Compound & Space group & System & Theory & Result \\
\hline
Ag$_{3}$Cu$_{4}$ & P1 & neutral Cu vacancy defect (VCu) (next to 5 Ag and 7 Cu), 35-atom supercell & hybrid DFT (HSE06) & density of states within about 0.4 eV of the Fermi level 0.232 states/eV per atom \\
CaCoMnGe$_{2}$ & I$\bar{4}$m2 & - & hybrid DFT (HSE06) & density of states within about 0.4 eV of the Fermi level 0.274 states/eV per atom; spin polarisation near the Fermi level 19.01 %; largest spin moment on one atom 3.954 μB \\
La$_{3}$Ir$_{8}$In & Cm & Au on the Ir site (AuIr) (site 2 of 4), 1 out of 24 & r²SCAN+SOC & density of states within about 0.4 eV of the Fermi level 0.816 states/eV per atom \\
V$_{2}$Mo$_{2}$S$_{4}$Te$_{3}$Se & Pm & - & vdW-DF-cx & density of states within about 0.4 eV of the Fermi level 0.342 states/eV per atom; spin polarisation near the Fermi level -27.92 %; largest spin moment on one atom 0.775 μB \\